Simulation summary

Calculations on Hf5ZrAlAs2 in Amm2 with LDA (remark: doubtful: it includes the strain energy of another functional's geometry) yield an E<sub>mix</sub> (ref. Zr<sub>6</sub>AlAs<sub>2</sub> and Hf<sub>6</sub>AlAs<sub>2</sub>, both P-62m) of 13.77 meV per atom.